DFT results

Formula; Symmetry; Case; Theory; Average volume per atom [Å3/atom]
Cu2Zn3O5; R3m; -; DFT-PBEsol; 11.5
InGaScAlO₆; R3; +1% uniaxial strain along [0001]; DFT-PBEsol; 10.7